SevenNet-0 (machine-learned potential) predicts that Co₂W₂CS (space group Pmn2₁, no. 31) has a lowest optical phonon frequency at Γ (imaginary shown as negative) of -73.90 1/cm.

r²SCAN gives tetragonal ZrO₂ a lowest optical phonon frequency at Γ (imaginary shown as negative) of 102.9 1/cm, a relative permittivity ε_r (electronic contribution, averaged over directions) of 5.075, a direction-averaged n(0) of 2.253 and a birefringence (n_e − n_o) of -0.130. In the lab, it shows an electronic permittivity of 4.9 (tetragonal, orientation average). In the lab, ZrO2 (baddeleyite, P21/c) shows a size of the birefringence of 0.07 (single crystal, at 589 nm). In the lab, ZrO2 (tetragonal, P42/nmc) shows a refractive index of 2.05 (film, visible region, approximate).